Simulation summary

Mg₃AlN in Pm3̄m, (111)-oriented surface | r2SCAN | work function φ 4.2 eV